Calculated properties

Crystal	System	Functional	Remark	Result
a 3-atom Ru cluster on bare bixbyite In2O3(111)	lowest form found, including any reaction with the surface	r2SCAN+rVV10	this method missed its lab check; it reacts with the surface, and a lower structure may well be missing	energy per atom to break the cluster up completely into isolated adatoms on the surface 0.92 eV; E_f/atom, referenced to the bulk metal 2.10 eV; average binding energy per atom of the supported cluster, free-atom reference (positive = bound) 4.57 eV
Rh ad-cluster of 5 atoms on Cu(111)	lowest form found, unreacted with the surface	GGA-PBEsol	the same calculation in r2SCAN+rVV10 missed its lab check; the program warned about an electronic state	energy per atom to break the cluster up completely into isolated adatoms on the surface 1.07 eV; E_detach (one atom to an isolated adatom) 1.28 eV; E_f/atom, referenced to the bulk metal 1.42 eV; average binding energy per atom of the supported cluster, free-atom reference (positive = bound) 5.25 eV; splitting energy into 3-atom + 2-atom adsorbed clusters 1.83 eV
In2 cluster adsorbed on graphene	lowest form found, unreacted with the surface	r2SCAN+rVV10	this method missed its lab check	energy per atom to break the cluster up completely into isolated adatoms on the surface 0.21 eV; E_detach (one atom to an isolated adatom) 0.42 eV; average binding energy per atom of the supported cluster, free-atom reference (positive = bound) 1.07 eV
a 6-atom Sn cluster on monolayer WSe2	lowest form found, unreacted with the surface	GGA-PBEsol	the same calculation in r2SCAN+rVV10 missed its lab check	energy per atom to break the cluster up completely into isolated adatoms on the surface 1.97 eV; E_detach (one atom to an isolated adatom) 2.74 eV; splitting energy into 4-atom + 2-atom adsorbed clusters 3.27 eV; splitting energy into 3-atom + 3-atom adsorbed clusters 3.75 eV
nickel cluster (n = 4) on a monolayer MoS2 support	lowest form found, unreacted with the surface	rev-vdW-DF2	the same calculation in r2SCAN+rVV10 missed its lab check	energy per atom to break the cluster up completely into isolated adatoms on the surface 0.10 eV; E_detach (one atom to an isolated adatom) 0.13 eV; E_f/atom, referenced to the bulk metal 1.36 eV; splitting energy into 2-atom + 2-atom adsorbed clusters 0.25 eV
a 2-atom Co cluster on monolayer 1T-PtSe2	lowest form found, unreacted with the surface	HSE06+D3(BJ)//r2SCAN+rVV10	the same calculation in r2SCAN+rVV10 missed its lab check; rests on an intact structure that is metastable against reacting with the surface; the program warned about an electronic state	energy per atom to break the cluster up completely into isolated adatoms on the surface 0.12 eV; E_detach (one atom to an isolated adatom) 0.24 eV
cluster of 2 copper atoms on a (0001)-oriented 4H-SiC substrate passivated with one H per uppermost Si atom	lowest form found, unreacted with the surface	GGA-PBEsol	the same calculation in r2SCAN+rVV10 missed its lab check; rests on an intact structure that is metastable against reacting with the surface	energy per atom to break the cluster up completely into isolated adatoms on the surface 0.75 eV; E_detach (one atom to an isolated adatom) 1.50 eV; E_f/atom, referenced to the bulk metal 2.31 eV; average binding energy per atom of the supported cluster, free-atom reference (positive = bound) 1.77 eV
Ru2/H-Si(110), with one H on every top Si atom	lowest form found, including any reaction with the surface	GGA-PBEsol	the same calculation in r2SCAN+rVV10 missed its lab check; it reacts with the surface, and a lower structure may well be missing	energy per atom to break the cluster up completely into isolated adatoms on the surface 0.47 eV; E_f/atom, referenced to the bulk metal 1.18 eV; average binding energy per atom of the supported cluster, free-atom reference (positive = bound) 6.58 eV
Ru_4/NH-TiN(111) (full NH layer on the next N sites)	lowest form found, unreacted with the surface	GGA-PBEsol	the same calculation in r2SCAN+rVV10 missed its lab check; rests on an intact structure that is metastable against reacting with the surface; an idealized termination	energy per atom to break the cluster up completely into isolated adatoms on the surface 0.29 eV; E_f/atom, referenced to the bulk metal 3.03 eV; average binding energy per atom of the supported cluster, free-atom reference (positive = bound) 4.74 eV; splitting energy into 2-atom + 2-atom adsorbed clusters 3.39 eV
supported Pt_6 cluster on bare α-Al2O3(0001)	lowest form found, unreacted with the surface	GGA-PBEsol	the same calculation in r2SCAN+rVV10 missed its lab check	energy per atom to break the cluster up completely into isolated adatoms on the surface 2.06 eV; E_detach (one atom to an isolated adatom) 2.91 eV; E_f/atom, referenced to the bulk metal 1.82 eV; splitting energy into 4-atom + 2-atom adsorbed clusters 3.00 eV; splitting energy into 3-atom + 3-atom adsorbed clusters 3.18 eV
Pt ad-cluster of 2 atoms on Ti(0001)	lowest form found, unreacted with the surface	RPBE	the same calculation in r2SCAN+rVV10 missed its lab check; the slab's magnetism may be an artefact	energy per atom to break the cluster up completely into isolated adatoms on the surface -0.05 eV; E_detach (one atom to an isolated adatom) -0.11 eV; E_f/atom, referenced to the bulk metal -1.69 eV; average binding energy per atom of the supported cluster, free-atom reference (positive = bound) 6.52 eV
W_2 on Ru(0001)-(2×2)-O (0.25 ML, hcp sites)	lowest form found, including any reaction with the surface	GGA-PBEsol	the same calculation in r2SCAN+rVV10 missed its lab check; it reacts with the surface, and a lower structure may well be missing	energy per atom to break the cluster up completely into isolated adatoms on the surface 0.87 eV; E_f/atom, referenced to the bulk metal -0.10 eV; average binding energy per atom of the supported cluster, free-atom reference (positive = bound) 9.25 eV